| Formula | Symmetry | Case | Theory | Remark | Result |
|---|---|---|---|---|---|
| olivine-type Ca2GeO4 | - | - | r2SCAN+U | - | shear modulus 48 GPa; Young's modulus (Y) 123 GPa |
| Y9In3N2 | P-3m1 | (0001) surface | the study of a molecule's splitting in DFT (r2SCAN, on a path from the gas that only a learned potential relaxed) | on (0001) | energy barrier for dissociating gaseous H2 on the surface (r²SCAN) 0 eV |